Simulation summary

r²SCAN run on Ta [Im-3m], freestanding nanowire (growth direction [100], diameter 1.52 nm), 33 atoms per repeat (remark: a slightly lower magnetic state may exist) finished: density of states at the Fermi level = 1.17 states/(eV atom)
PBEsol run on Ru [P6_3/mmc], randomly distributed H interstitials, 12.0 per 100 lattice sites finished: density of states at the Fermi level = 0.75 states/(eV atom)
RPBE on rescaled r2SCAN geometries run on ZrN [Fm-3m], free-standing 1.72 nm thick (111) film, 13 atomic layers, both faces Zr-terminated (remark: functionals differ widely on its moments) finished: density of states at the Fermi level = 0.434 states/(eV atom)
r²SCAN run on Mo [Im-3m], freestanding (111) thin film (t = 0.46 nm), 5 atomic layers finished: density of states at the Fermi level = 0.714 states/(eV atom)
PBEsol run on Al [Fm-3m], randomly distributed N interstitials, 12.0 per 100 lattice sites finished: density of states at the Fermi level = 0.35 states/(eV atom)
LDA on PBEsol geometries run on intermetallic Al3Sc [Pm-3m], vacancies created by randomly removing Al atoms, 5.8 per 100 lattice sites, or 8% of the Al sites finished: density of states at the Fermi level = 0.39 states/(eV atom)
r2SCAN on PBEsol geometries run on RuSi [Pm-3m], randomly placed Si atoms on Ru sites, 2.8 per 100 lattice sites, or 6% of the Ru sites finished: density of states at the Fermi level = 0.21 states/(eV atom)
r²SCAN run on intermetallic CuAl2 [I4/mcm], freestanding nanowire (growth direction [100], diameter 0.43 nm), 6 atoms per repeat, as Al4Cu2 (remark: partly reconstructed from the ideal cut) finished: density of states at the Fermi level = 0.283 states/(eV atom)
r2SCAN on PBEsol geometries run on intermetallic NiAl [Pm-3m], randomly distributed N interstitials, 2.8 per 100 lattice sites finished: density of states at the Fermi level = 0.37 states/(eV atom)
PBEsol run on hafnium nitride (HfN) [Fm-3m], randomly distributed Mo_Hf substitutional defects, 2.9 per 100 lattice sites, or 6% of the Hf sites finished: density of states at the Fermi level = 0.29 states/(eV atom)
r2SCAN on PBEsol geometries run on Ti [P6_3/mmc], randomly distributed B interstitials, 6.2 per 100 lattice sites finished: density of states at the Fermi level = 0.88 states/(eV atom)
PBEsol run on nickel silicide (NiSi2) [Fm-3m], vacancies created by randomly removing Si atoms, 5.8 per 100 lattice sites, or 9% of the Si sites finished: density of states at the Fermi level = 0.24 states/(eV atom)
PBEsol on rescaled r2SCAN geometries run on nickel silicide (NiSi) [Pnma], freestanding nanowire (growth direction [010], diameter 0.6 nm), 8 atoms per repeat, as Ni4Si4 finished: density of states at the Fermi level = 0.743 states/(eV atom)
RPBE on rescaled r2SCAN geometries run on intermetallic PtAl [P2_13], freestanding nanowire (growth direction [100], diameter 1.58 nm), 66 atoms per repeat, as Al33Pt33 finished: density of states at the Fermi level = 0.289 states/(eV atom)
r²SCAN run on Rh [Fm-3m], freestanding (110) thin film (t = 1.35 nm), 10 atomic layers (remark: magnetic here, unlike the bulk, perhaps spuriously; functionals differ widely on its moments) finished: density of states at the Fermi level = 1.25 states/(eV atom)
LDA on PBEsol geometries run on intermetallic Ni2Al3 [P-3m1], randomly distributed O interstitials, 12.0 per 100 lattice sites, begun on the site that a DFT search chose (remark: the interstitials may not be on their most stable site; many interstitials left their starting site; not fully relaxed) finished: density of states at the Fermi level = 0.26 states/(eV atom)
PBEsol + non-self-consistent spin-orbit coupling on rescaled r2SCAN geometries run on tantalum phosphide (TaP) [I4_1md], freestanding nanowire (growth direction [100], diameter 0.49 nm), 4 atoms per repeat, as Ta2P2 finished: density of states at the Fermi level (broadened, with the Fermi level inside its gap) = 0.585 states/(eV atom)
PBEsol run on Al3Ti [I4/mmm], antisite disorder, D022 structure, long-range order parameter 0.89, where 1 is ordered and 0 random finished: density of states at the Fermi level = 0.49 states/(eV atom), energy above the perfect crystal = 0.055 eV/atom
PBEsol run on RhSi [Pnma], antisite disorder, long-range order parameter 0.76, where 1 is ordered and 0 random (remark: the lattice partly rebuilt itself on relaxing; a cell changed shape, which a film might not allow) finished: density of states at the Fermi level = 0.38 states/(eV atom), energy above the perfect crystal = 0.224 eV/atom
RPBE on rescaled r2SCAN geometries run on Ir [Fm-3m], freestanding (100) thin film (t = 2.31 nm), 12 atomic layers finished: density of states at the Fermi level = 1.06 states/(eV atom)
LDA on PBEsol geometries run on intermetallic Pd2Al3 [P-3m1], vacancies created by randomly removing Pd atoms, 6.0 per 100 lattice sites, or 15% of the Pd sites finished: density of states at the Fermi level = 0.28 states/(eV atom)
LDA on PBEsol geometries run on intermetallic Al3Zr [I4/mmm], randomly distributed Al_Zr substitutional defects, D023 structure, 2.9 per 100 lattice sites, or 12% of the Zr sites finished: density of states at the Fermi level = 0.30 states/(eV atom)
r2SCAN on PBEsol geometries run on tungsten carbide (WC) [P-6m2], vacancies created by randomly removing C atoms, 11.8 per 100 lattice sites, or 24% of the C sites finished: density of states at the Fermi level = 0.35 states/(eV atom)
PBEsol on rescaled r2SCAN geometries run on titanium silicide (TiSi) [Pnma], freestanding (100) thin film (t = 1.3 nm), 16 atomic layers, both faces Ti-terminated and cut 0.86 Å above the next Si layer finished: density of states at the Fermi level = 0.386 states/(eV atom)
PBEsol run on intermetallic Al2Ca [Fd-3m], anti-site disordering, long-range order parameter 0.01, where 1 is ordered and 0 random (remark: the lattice partly rebuilt itself on relaxing; a cell changed shape, which a film might not allow) finished: density of states at the Fermi level = 0.48 states/(eV atom), energy above the perfect crystal = 0.215 eV/atom
r2SCAN on PBEsol geometries run on niobium silicide (NbSi2) [P6_222], vacancies created by randomly removing Si atoms, 3.2 per 100 lattice sites, or 5% of the Si sites finished: density of states at the Fermi level = 0.33 states/(eV atom)
LDA on PBEsol geometries run on IrAl [Pm-3m], randomly placed Ir atoms on Al sites, 11.8 per 100 lattice sites, or 24% of the Al sites (remark: a cell changed shape, which a film might not allow) finished: density of states at the Fermi level = 0.48 states/(eV atom)
PBEsol on rescaled r2SCAN geometries run on CoSi2 [Fm-3m], free-standing 1.23 nm thick (111) film, 12 atomic layers, both faces Si-terminated and cut 0.77 Å above the next Co layer finished: density of states at the Fermi level = 0.621 states/(eV atom)
PBEsol on rescaled r2SCAN geometries run on Os [P6_3/mmc], freestanding nanowire (growth direction [2-1-10], diameter 1.23 nm), 23 atoms per repeat (remark: functionals differ widely on its moments; its moments gain little, and may vanish with more k-points) finished: density of states at the Fermi level = 1.01 states/(eV atom)
LDA on PBEsol geometries run on osmium silicide (OsSi) [Pm-3m], randomly distributed Si_Os substitutional defects, 6.1 per 100 lattice sites, or 12% of the Os sites (remark: many defects may have changed form on relaxing) finished: density of states at the Fermi level = 0.23 states/(eV atom)
RPBE on rescaled r2SCAN geometries run on intermetallic RhAl [Pm-3m], freestanding nanowire (growth direction [100], diameter 1.46 nm), 38 atoms per repeat, as Al19Rh19 finished: density of states at the Fermi level = 0.269 states/(eV atom)
RPBE on rescaled r2SCAN geometries run on niobium arsenide (NbAs) [I4_1md], freestanding (001) thin film (t = 1.18 nm), 8 atomic layers, unlike faces with the top one Nb-terminated, with 8.3 N atoms/nm² adsorbed in an ordered layer on the top face finished: density of states at the Fermi level (per atom of the conductor) = 0.540 states/(eV atom)